Calculated properties

LDA on r2SCAN+rVV10 geometries gives a free-standing (-111) slab of monoclinic (P21/c) Hf0.5Zr0.5O2 with 2 cation layers (Hf and Zr on alternating planes, each surface covered with 4 H2O per 44 Å² cell) (remark: the same calculation in r2SCAN+rVV10 missed its lab check) a surface energy (mean of both faces, relative to the crystal and free H2O at 0 K) of -0.82 J/m2 and an energy change from the bare film (per H2O taken up, negative if favorable) of -1.460 eV. PW6B95-D3(BJ)//ωB97X-D3(BJ) predicts that the gas-phase ligand-exchange reaction MoCl5 + Zn(C2H5)2 → Mo(C2H5)Cl4 + Zn(C2H5)Cl (remark: not checked against measurements) has an activation enthalpy at 298 K (from separated reactants, doublet path) of -30.6 kJ/mol. r2SCAN+rVV10 gives a single Co atom on free-standing graphene with a 3-atom vacancy cluster (trivacancy) (remark: not checked against measurements; leaving the opening costs more) a barrier to pass through the sheet from where it lands of 0.01 eV. DFT (r2SCAN) gives the recoil ejection of O from the surface of bare wurtzite ZnO(10-10) (PKA: outermost O with 3 O–Zn bonds to the surface, direction: outward normal, cell: 1.34 nm², temperature: 0 K) (remark: not checked against measurements) a frozen-atom removal energy (to take neutral O far away with every atom frozen) of 6.25 eV. r2SCAN ΔSCF on r2SCAN+rVV10 geometries predicts that an N atom (bonded to 2 C and Si) of intact adsorbed SiH3(NiPr2) on bare, unpassivated (100) TiN (surface concentration Γ = 0.86 nm⁻²) (remark: not checked against measurements) has an initial-state part of the N 1s shift (relative to N bonded to 2 C and Si in gaseous SiH3(NiPr2), after adding the adsorbate-free surface's work function) of 0.48 eV. rev-vdW-DF2//r2SCAN+rVV10 gives the reaction O-H* + HfCpCl3 → O-HfCl3* + CpH (HfCpCl3 = trichloro(cyclopentadienyl)hafnium) at a full inhibitor layer of bis(dimethylamino)dimethylsilane (bound by SiMe2(NMe2)2 + H* → SiC4H12N* + C2H7N; 2.1 per nm²) on OH-terminated amorphous SiO2 (4.1 OH nm⁻²) (simulation cell cross-section 1.45 nm²) (remark: not checked against measurements; one patch of a glass that a learned potential made; the separated products may be too high; the slab has a lower form) a reaction energy (from the separated reactants to the separated products) of 0.60 eV. transition-state theory on r2SCAN+rVV10 predicts that the reaction Ru(EtCp)2 → C14H17Ru* + H* (by C-H scission; Ru(EtCp)2 = bis(ethylcyclopentadienyl)ruthenium) at a full inhibitor layer of 2,2,6,6-tetramethyl-3,5-heptanedione (enol) (bound by Hthd → C11H19O2* + ½ H2; 1.3 per nm²), less one molecule per cell, on clean Cu(111) (1.48 nm² surface unit cell, gas-phase pressure of 10 Pa) (remark: not checked against measurements; an unconfirmed saddle; no path to this product was searched; the inhibitors move aside, over an unknown barrier; with estimated vibrations) has a log10 of the reverse rate constant in s⁻¹ (250 °C) of 0.5. LDA on rescaled PBEsol geometries predicts that the step along [001] on the (110) surface of NiAl in Pm-3m (unreconstructed, one layer high) (remark: not checked against measurements; fitted to a few narrow terraces) has a step-step repulsion coefficient A (in an energy per length of A/w² for terraces of width w) of 716 meV Å. r2SCAN+rVV10 predicts that AlMe3 adsorbed on amorphous Al2O3 with 7.2 OH per nm² (molecular adsorbate, areal density 0.90 nm⁻²) (remark: one small patch, and a learned potential made the glass; the surface is metastable, as it has a lower form; at best metastable, as a reacted form is lower in r2SCAN+rVV10; a bond of the surface opens) has a shortest bond from adsorbate Al to surface O of 1.90 Å and a largest change in Al-C bond length on adsorption of 0.041 Å. DFT (r2SCAN) predicts that an O atom (neighbours Ga at 1.82 Å (which has 3 O), Ga at 1.89 Å (4 O), Zn at 2.03 Å (5 O); 2.74 Å from the defect) at an O vacancy (charge +1; the missing O was bonded to 1 In, 1 Ga and 1 Zn; nearest metals Ga at 1.7 Å, In at 2.1 Å, Zn at 2.4 Å, In at 3.5 Å and In at 3.5 Å) in amorphous In-Ga-Zn oxide (In:Ga:Zn = 1:1:4) (remark: a learned potential made the glass; it may ionize in a larger cell; this form is never the stable one in HSE06) has a net s spin on the atom (in its PAW sphere) of 0.010 electrons and a net p spin on the atom (in its PAW sphere) of 0.053 electrons. RPBE gives Ir adatom (single) on Ir(111), top layer Ir_3Zn in composition (remark: the same calculation in r2SCAN+rVV10 missed its lab check on metal adatoms; the added element's arrangement is assumed) an adsorption energy from the free atom (negative if bound) of -5.216 eV. LAK on r2SCAN geometries gives an O atom (bonded to 3 In; 3.20 Å from the defect) at an O vacancy (charge +2; the missing O was bonded to 2 In and 1 Zn; nearest metals In at 2.1 Å, Zn at 2.2 Å, In at 2.6 Å, In at 3.3 Å and In at 3.4 Å) in non-crystalline In–Ga–Zn oxide with [In]:[Ga]:[Zn] = 10:1:1 (remark: such values missed their lab check; a learned potential made the glass) a quadrupole coupling C_Q of ¹⁷O of 4.71 MHz. r2SCAN on r2SCAN+rVV10 geometries gives one Ne atom in Si2N2O in the amorphous state (min.-energy site, 1 cell, d(center–nearest atom) = 3.19 Å in pristine glass, min. contact d(Ne···O) = 3.19 Å) (remark: not checked against measurements; a learned potential made the glass) a solution energy (from the free gas, negative if bound) of -0.08 eV. r2SCAN+rVV10 predicts that Al2 cluster on Rh(111) (most stable structure located, not reacted with the substrate) (remark: this method missed its lab check; the slab's magnetism may be an artefact) has a binding energy per atom against isolated adatoms (positive if bound) of 0.03 eV, an energy to detach one atom as an isolated adatom of 0.05 eV, an energy per atom relative to the bulk metal of -1.04 eV and a binding energy per atom against free atoms (positive if bound) of 4.77 eV. r2SCAN+rVV10 predicts that NH2 on mono-H-terminated Ge(100)-(2×1), both dimer atoms carrying one H each (coverage 0.78 per nm², reacted: NH3 (with H from the surface, unbound)) (remark: not checked against measurements; other products may be lower) has a reactive adsorption energy from the gas (negative if exothermic) of -1.90 eV. a collision-limit estimate on ωB97M-V//PBE0-D3(BJ) gives the gas-phase reaction SnMe3(CH2Ph) → SnMe3 + CH2Ph (remark: not checked against measurements) a log10 of an upper bound on the high-pressure rate constant in s⁻¹ (200 °C) of -7.8, a log10 of an upper bound on the high-pressure rate constant in s⁻¹ (300 °C) of -3.1 and a log10 of an upper bound on the high-pressure rate constant in s⁻¹ (400 °C) of 0.3.